Task: estimate the r2SCAN ΔSCF on r2SCAN+rVV10 geometries result for a C atom (bonded to 3 H and Al; one of 2 alike) of intact adsorbed AlMe2Cl on a-Si3N4 carrying 4.3 F and 4.3 NH per square nanometre (adsorption density 0.86 nm⁻²) (remark: not checked against measurements; one small patch, and a learned potential made the glass; the surface is metastable, as it has a lower form).
Answer: C 1s binding energy shift relative to C bonded to 3 H and Al in gas-phase AlMe2Cl -2.20 eV, initial-state C 1s CLS vs. C bonded to 3 H and Al in gas-phase AlMe2Cl -1.32 eV and relaxation part of the C 1s core-level binding-energy shift relative to C with 3 H and Al neighbors in isolated gas-phase (CH3)2AlCl -0.88 eV

Q: What does HSE give for the Zr_Y–Ca_Y pair in cubic Y2O3 (charge -1, spin 1/2, on the Y site with 6 O at a mean 2.28 Å and the Y site with 6 O at a mean 2.28 Å, about C1 symmetry, nucleus: Zr with 6 O at 2.14 to 2.29 Å, part of the defect and with the most spin) (remark: hardly checked against measurements for such a metal; the isotropic part is numerically unsure by about 3 MHz; the isotropic part lacks core polarization)?
A: The ⁹¹Zr principal hyperfine coupling constant of smallest magnitude is -3.36 MHz, the A(⁹¹Zr) principal value (middle in magnitude) is -12.3 MHz and the zirconium-91 principal hyperfine coupling (largest in magnitude) is -36.7 MHz.